DFT results

According to rev-vdW-DF2//PBE0-D3(BJ), the gas-phase reaction CH3NNH → CH3 + NHN has an enthalpy change for the reaction at 298 K of 217.2 kJ/mol.

At the rev-vdW-DF2 level, HCl adsorbed on Rh(111) precovered with 7.9 CO per nm² (1.01 nm² cell) (remark: this method missed its lab check on clean surfaces) shows a binding energy to the surface (negative if bound) of -0.25 eV and an adsorption energy difference from the bare surface (positive if weaker) of 0.07 eV.

According to rev-vdW-DF2 + harmonic transition-state theory, inward diffusion of H at the Mo(110) surface (the most weakly bound atom of an adsorbed layer of 14.3 H atoms/nm² (8 per cell), with the others left on the surface, from its most stable site on the surface to that up to 2.15 Å deep, no tunneling) (remark: not checked against measurements; rough, as the saddle is mainly a motion of other atoms; the saddle leads to a state with another adatom moved) has a decimal logarithm of the rate constant k in reciprocal seconds at 200 °C of 0.6, a decimal logarithm of the rate constant k in reciprocal seconds at 300 °C of 2.8 and a decimal logarithm of the rate constant k in reciprocal seconds at 400 °C of 4.4.

At the harmonic transition-state theory on optB88-vdW//rev-vdW-DF2 level, the reaction Me-amd* + CH3CH2OH* → HMe-amd* + CH3CH2O* on Ni(111) (HMe-amd: N,N'-dimethylacetamidine, Me-amd: N,N'-dimethylacetamidinate) (remark: the same calculation in rev-vdW-DF2 missed its lab check on barriers) shows a log₁₀(k1/s⁻¹), forward step, per site with θ = 1 for each adsorbed reactant, T = 200 °C of 10.2, a log₁₀(k1/s⁻¹), forward step, per site with θ = 1 for each adsorbed reactant, T = 300 °C of 10.3, a log₁₀(k1/s⁻¹), forward step, per site with θ = 1 for each adsorbed reactant, T = 400 °C of 10.4 and a log10 of the backward rate constant in site⁻¹ s⁻¹ at 300 °C and unit coverages of 10.0.